Task: estimate the r2SCAN+rVV10 result for the band of the rock of CH3 bonded to N (mixed with the antisymmetric N-C stretch of CH3 bonded to N; the 2nd highest in wavenumber of 3 such; 8 modes per cell) at the reacting site after the step Zn-O-H* + Hf(NMe2)4 → Zn-O-Hf(NMe2)3* + HNMe2 (earlier: ZnMe2 binds at O-H and loses Me as CH4, then H2O replaces the grafted group's Me with OH, releasing CH4) on α-cristobalite SiO2(101) with 4.9 single silanols per nm² (1.6 nm² cell) (remark: not checked against measurements; the product may have lower forms).
Answer: IR intensity per cell with the field normal to the surface 7.0 km/mol